Calculated properties

RbAg2TlSe2 in C2/m by DFT-HSE06 => energy relative to the P3̄m1 ordering with 25% unlike pairs 6.667 meV atom⁻¹
Ag2 Rb1 Te2 Tl1 in Pnnm, #58, P2/m order with 75% unlike pairs by DFT-HSE06 (remark: doubtful: a label or description may not fit the structure that was computed) => energy relative to the P3̄m1 ordering with 25% unlike pairs 8.040 meV atom⁻¹
NbSeS in P-3m1, P-3m1 order with 12% unlike pairs by HSE06+D3(BJ) (remark: doubtful: it includes the strain energy of another functional's geometry) => energy relative to the P3̄m1 ordering with 25% unlike pairs -4.280 meV atom⁻¹
Au1 Ga2 Pd1 Zr2 in P3̄m1, #164, P-3m1 order with 38% unlike pairs by DFT-PBEsol (remark: doubtful) => energy relative to the P3̄m1 ordering with 25% unlike pairs 2.758 meV atom⁻¹